DFT results

formula  symmetry  method  result
La4Ir2Au5  P2/m  r2SCAN  electrons per atom (filled shells, Au 5d) 9.6; band centre from the Fermi level (filled shells, Au 5d) -4.75 eV
Cs4PdGe2O7  P-1  r2SCAN  energy above hull 0.0 meV/atom; cohesive energy 4.17 eV/atom; density 4.73 g/cm³
NbS2 (niobium(IV) sulfide)  P-6m2  r²SCAN+rVV10  nearest neighbours (Nb–S) 2.48 Å
RhPdAl2  P4/mmm  r2SCAN  reflectance (450 nm) 31 %; reflectance (550 nm) 47 %; reflectance (633 nm) 55 %; reflectance (650 nm) 57 %
ordered Ta0.6875Nb0.3125  Pm  r2SCAN  bulk modulus 195 GPa
Zr3N  R-3c  r2SCAN  elastic constant (C11) 228 GPa; elastic constant (C12) 99.9 GPa; elastic constant (C13) 92.3 GPa; elastic constant (C33) 234 GPa; elastic constant (C44) 75.8 GPa; elastic constant (C14) -13.1 GPa
CsPdI2Br6  C2  r²SCAN+rVV10  computed band gap 0.52 eV
K5V2S6  C2/c  r²SCAN+rVV10  electrons per atom (filled shells, K 3p) 6.0; band centre from the valence band top (filled shells, K 3p) -14.54 eV; electrons per atom (filled shells, V 3d) 3.8; band centre from the valence band top (filled shells, V 3d) -2.78 eV; electrons per atom (filled shells, S 3p) 4.9; band centre from the valence band top (filled shells, S 3p) -3.25 eV
Li2GeS3 (lithium metathiogermanate)  Cmc21  r²SCAN + spin-orbit coupling  valence spin splitting 0.00 meV; valence spin splitting coefficient α 0.07 eV Å; conduction spin splitting 5 meV
Ba8AsP3Cl4  R-3m  r²SCAN+rVV10  mean electron effective mass 0.48 electron masses
MgTiPt2Sb2  I-42d  r2SCAN  mean Bader charge (Mg) 1.64 e; mean Bader charge (Ti) 1.55 e; mean Bader charge (Pt) -1.67 e; mean Bader charge (Sb) 0.07 e
CaLaY14  Amm2  r2SCAN  quadrupole coupling size (La) 2.38 MHz; highest NQR line (La) 0.502 MHz